Simulation summary

PBEsol+DMFT run on Ba2CoLiN (P4/mmm), fixed Ba2CoAgN cell finished: maximum dynamically screened moment of a d shell in the paramagnetic state = 0.596 μ_B, highest instantaneous on-site magnetic moment of the d electrons = 1.615 μ_B, mass enhancement factor = 1.571
MEAM (force field) run on CoPd3 (R-3m) finished: atomic volume = 13.9 Å^3/atom
MACE-MPA-0 (machine-learned potential) run on CoPt6In (P4/mmm), (001)-plane biaxial strain: -0.5% (remark: not the ground state) finished: atomic volume = 15.6 Å^3/atom
HLE16 run on ScGa2N3 (Amm2), fixed ScAl2N3 cell finished: me* = 0.23 m_e
rVV10 run on C6Al2Cl10N2S4 (P-1), at p = 3 GPa (remark: doubtful) finished: me* = 2.00 m_e
HSE06+D3 run on copper(I) dicyanamide (CuC2N3) (Cmcm), [001] axis strained uniaxially by -2% finished: computed smallest direct gap = 4.139 eV
LDA run on C4H12Br2CuN20 (P4nc) finished: magnetization M = 0.03 μB per atom
HSE06+BSE run on Ba2GdSbO6 double perovskite (remark: doubtful) finished: binding energy of the lowest zero-momentum exciton = 0.714 eV, index of refraction n at a wavelength of 589 nm accounting for electron-hole attraction = 2.042
r2SCAN run on NaCu3S2 (R-3m) finished: lattice parameter a = 3.890 Å, lattice constant c = 22.41 Å, density = 4.712 g cm⁻³, mean nearest-neighbour distance = 2.441 Å
HSE06+D3 run on Hf2TiS4Se2 (Cm), (001)-plane biaxial strain: +0.5% finished: largest Ti–ligand distance in the first coordination shell = 2.535 Å, lattice strain perpendicular to the (001) planes = -0.204 %
PBEsol run on K3TeO3F3 (R3) finished: enthalpy of formation = -2.03 eV per atom
LDA run on YSc2Ge4 (Immm) (remark: doubtful: it includes the strain energy of another functional's geometry) finished: enthalpy of formation = -0.80 eV per atom